Calculated properties

Within DFT-PBEsol, chalcopyrite magnesium silicon diphosphide (-1.6% uniaxial strain along [001]) (remark: without LO-TO splitting) is found to have a highest zone-center phonon frequency of 483 cm-1.

cubic Br12CdCs4Pb3 (Im-3m, no. 229) was studied in LAK, where its volume equals 40.7 Å³/atom.